DFT results

Task: estimate the vdW-DF-C09 result for Mn₂AuSnS₄ (I4̄2m, #121).
Answer: magnetic moment 0.0 μB per atom

Task: estimate the r2SCAN-L result for RuAgCo (Pmm2, #25).
Answer: magnetic moment 0.7 μB per atom

Q: What does hybrid DFT (HSE06) give for MnAsSiO (Pmma, #51) (remark: not the ground state)?
A: The magnetic moment is 1.1 μB per atom.

Q: What does rev-vdW-DF2 give for ZrMnTe₄ (P3̄m1, #164)?
A: The magnetic moment is 0.5 μB per atom.

Task: estimate the HISS result for ordered Fe₂CoSi₀.₂₅Ge₀.₇₅ (P4̄3m, #215) (remark: doubtful: the cell isn't fully relaxed).
Answer: magnetic moment 1.8 μB per atom

Task: estimate the DFT-LDA result for Fe₃IrSi₄ (R3, #146).
Answer: magnetic moment 0.1 μB per atom

Task: estimate the DFT (r2SCAN) result for Cu₄CoAl₅ (P4/mmm, #123).
Answer: magnetic moment 0.1 μB per atom

Q: What does DFT (r2SCAN) give for Fe₄Pt₅Ni (P4/mmm, #123) (at a pressure of 1.5 GPa)?
A: The magnetic moment is 1.5 μB per atom.